First-principles data

- GaAs (F-43m, #216), ordered Zn-for-Ga substitution (1 per 8 Ga sites), neutral Ga7ZnAs8 cell of symmetry F-43m, in tension along [111], other stresses relaxed: r2SCAN true axial stress σt under 1% tensile strain 1.13 GPa, true axial stress σt under 2.5% tensile strain 2.83 GPa, true axial stress σt under 5% tensile strain 5.55 GPa, true axial stress σt under 7.5% tensile strain 8.12 GPa, true axial stress σt under 10% tensile strain 10.4 GPa, true axial stress σt under 12.5% tensile strain 12.2 GPa
- CoSi2 (Fm-3m, #225), fluorite-type structure, in tension along [110], other stresses relaxed: r2SCAN true axial stress σt under 1% tensile strain 2.23 GPa, true axial stress σt under 2.5% tensile strain 5.88 GPa, true axial stress σt under 5% tensile strain 12.1 GPa, true axial stress σt under 7.5% tensile strain 17.9 GPa, true axial stress σt under 10% tensile strain 23.0 GPa, true axial stress σt under 12.5% tensile strain 27.0 GPa